DFT results

Compound & Symmetry & Method & Net moment [μB/atom] \\
\hline
IrNiCu & P3m1 & r2SCAN & 0.33 \\